Simulation summary

Calculations on Cs2Po (Fm-3m, No. 225) with r2SCAN+rVV10 yield a heat of formation of -1.1 eV per atom.
With r2SCAN, we obtain for CuAg2 (I4/mmm) an average interband dielectric loss factor ε″ over the 800–2500 nm band of 3.9.